crystal  theory  remark  nearest-neighbour distance to Cu at the saddle point for the most facile hop [Å]  adatom height at the transition state of the easiest hop, relative to the clean surface's outermost atom [Å]  q_Bader(TS), lowest-barrier hop [e]  magnitude of the adatom's Hirshfeld spin moment at the transition state of the lowest-barrier hop [Bohr magnetons]
single Cu adatom on Cu(100) with 25% of the surface-layer atoms replaced by Pd  r2SCAN+rVV10  the added element's arrangement is assumed  2.27  1.82  0.09  0.00